| Formula | Symmetry | System | Theory | Average Mössbauer isomer shift (IS) referenced to InSb [mm/s] |
|---|---|---|---|---|
| ScCrIr2Sb2 | Pmn21 | recoil-free γ-ray resonance absorption by antimony-121 | DFT-r2SCAN | 2.24 |
| Co3Cr3Sb2O16 | P1 | recoil-free γ-ray resonance absorption by antimony-121 | DFT-r2SCAN | 7.01 |
| La2PdSb2 | P63mc | recoil-free γ-ray resonance absorption by antimony-121 | r2SCAN+rVV10 | 1.50 |
| La2MgPd3Sb4 | P-4m2 | recoil-free γ-ray resonance absorption by antimony-121 | DFT-r2SCAN | 0.66 |